[ωB97M-V without VV10//ωB97X-D3(BJ)] gaseous Cu(Me-amd)2, name: bis(N,N'-dimethylacetamidinato)copper (remark: not checked against measurements): mean static electronic polarizability = 23.9 Å³
[ωB97M-V without VV10//ωB97X-D3(BJ)] gaseous PdCl2(tmeda), name: dichloro(tetramethylethylenediamine)palladium (remark: not checked against measurements): mean static electronic polarizability = 23.1 Å³
[ωB97M-V without VV10//ωB97X-D3(BJ)] gaseous Hf(SiH3)(NMe2)3, name: tris(dimethylamido)(silyl)hafnium (remark: not checked against measurements): mean static electronic polarizability = 27.2 Å³
[ωB97M-V without VV10//ωB97X-D3(BJ)] gaseous Cr(OAc)3, name: tris(acetato)chromium (remark: not checked against measurements): mean static electronic polarizability = 17.5 Å³
[ωB97M-V without VV10//ωB97X-D3(BJ)] gaseous PMe2(NEtMe), name: (ethylmethylamino)dimethylphosphine (remark: not checked against measurements): mean static electronic polarizability = 14.9 Å³